First-principles data

With a mean-field microkinetic model on RPBE//rev-vdW-DF2 (worse than guessing on published processes), we obtain for thermal ALD of Mo3Si on Si-terminated Mo3Si(110) from MoCl5, then Si2H6 (doses: 10 Pa for 2 s then 100 Pa for 10 s, with 5 s purges) (remark: this model missed its lab check; some by-products' volatility is assumed; etching; that may be false, as this functional puts deposition too far uphill; the amount may depend on the film's assumed reach) a net number of Mo atoms deposited per unit area per cycle at 200 °C of -0.65 atoms/nm², a net number of Si atoms deposited per unit area per cycle at 200 °C of -0.21 atoms/nm², a net number of Mo atoms deposited per unit area per cycle at 300 °C of -11 atoms/nm², a net number of Si atoms deposited per unit area per cycle at 300 °C of -3.8 atoms/nm², a net number of Mo atoms deposited per unit area per cycle at 400 °C of -11 atoms/nm² and a net number of Si atoms deposited per unit area per cycle at 400 °C of -3.8 atoms/nm². Calculations on thermal ALD of MoSi2 on Si-terminated tetragonal MoSi2(112) from MoH2Cp2, then SiH3N(CH3)2 (doses: 10 Pa for 2 s then 100 Pa for 10 s, with 5 s purges) with a mean-field microkinetic model on optB88-vdW//rev-vdW-DF2 (worse than guessing on published processes) (remark: this model missed its lab check; growth from the precursor alone may be false; the model has no sink for the precursor's carbon, so any that stays limits growth; saturation is unsure, as dense layers rebuild the surface; no growth of MoSi2; that may be false, as this functional puts deposition too far uphill; not yet steady) yield a net number of Mo atoms deposited per unit area per cycle at 100 °C of 0.00 atoms/nm² and a net number of Si atoms deposited per unit area per cycle at 100 °C of 0.0057 atoms/nm². Calculations on the MoO2Br2/CH3CH(CH3)OH thermal ALD process for Mo on Mo(110) (doses: 10 Pa for 2 s then 100 Pa for 10 s, with 5 s purges) with a mean-field microkinetic model on r2SCAN+rVV10//rev-vdW-DF2 (worse than guessing on published processes) (remark: this model missed its lab check; saturation is unsure, as dense layers rebuild the surface; no growth of Mo, with solid MoBr2 favoured; that may be false, as this functional puts deposition too far uphill) yield a net number of Mo atoms deposited per unit area per cycle at 100 °C of 0.00 atoms/nm².